First-principles data

We ran HSE on AgLa2Ba [P4mm] and found that its elastic Debye temperature is 143.1 K.